Compound; Space group; Case; Theory; Result
trigonal Ga5 In1 P6; P3m1, no. 156; sheared by +5.4% between the [1-100] and [11-20] axes; PBE0@PBE; computed band gap 2.05 eV
monoclinic Ag3 Au3 Sn2; Pm, no. 6; -; PET-OMat-S (machine-learned potential); "shear modulus (Hill average) 8.31 GPa; Young's modulus (Hill average) 24.03 GPa"